the gas-phase dissociative electron attachment e⁻ + Pt(C2H4)(CO)2 → Pt(CO)2⁻ + C2H4 by B2GP-PLYP-D3(BJ)//ωB97X-D3(BJ) (remark: not checked against measurements) -> 0 K thermochemical threshold energy 0.27 eV
gas-phase dissociative ionization e⁻ + AsCl2(SMe) → AsCl2 + SMe⁺ + 2 e⁻ by B2GP-PLYP-D3(BJ)//ωB97X-D3(BJ) (remark: not checked against measurements) -> 0 K thermochemical threshold energy 11.61 eV
the gas-phase dissociative electron attachment e⁻ + S(O)H → SH + O⁻ by CCSD(T)//ωB97X-D3(BJ) (remark: not checked against measurements) -> 0 K thermochemical threshold energy 2.71 eV
dissociative electron capture by Li(OH) to form Li + OH⁻ in the gas phase by ωB97M-V//ωB97X-D3(BJ) (remark: not checked against measurements) -> 0 K thermochemical threshold energy 2.68 eV
the gas-phase dissociative ionization e⁻ + OSiMe3 → SiMe3 + O⁺ + 2 e⁻, parent molecule: trimethylsiloxyl radical by r2SCAN-D4//ωB97X-D3(BJ) (remark: not checked against measurements) -> 0 K thermochemical threshold energy 18.69 eV
gas-phase EI fragmentation pathway W(CO)(N2) + e⁻ → [W(N2)]⁺ + CO + 2e⁻ by PBE0-D3(BJ)//ωB97X-D3(BJ) (remark: not checked against measurements; a ground state's spin is unsure) -> 0 K thermochemical threshold energy 8.72 eV
gas-phase dissociative electron attachment e⁻ + ZnEt(OSiMe3) → ZnEt + OSiMe3⁻ by ωB97M-V//ωB97X-D3(BJ) (remark: not checked against measurements) -> 0 K thermochemical threshold energy 1.65 eV
reaction IrOF2(g) + e⁻ → IrF2(g) + O⁻(g) by r2SCAN-D4//ωB97X-D3(BJ) (remark: not checked against measurements; includes a large, rough spin-orbit shift) -> 0 K thermochemical threshold energy 3.36 eV